Task: estimate the transition-state theory on HSE06-D3(BJ)//r2SCAN+rVV10 result for the reaction Ru(C5H5)* + H2 → RuH(C5H5)* + H* (with that H on an atom that held the fragment) on amorphous SiO2 with 4.1 OH per nm², carrying the product of O-H* + RuCp2 → O-Ru(C5H5)* + CpH (10 Pa gas pressure, 1.45 nm² cell) (remark: not checked against measurements; one patch of a glass that a learned potential made; the precursor's own reaction is doubtful; the slab has a lower form).
Answer: lg(k/s⁻¹) for the reaction starting from the adsorbed state, 250 °C 4.9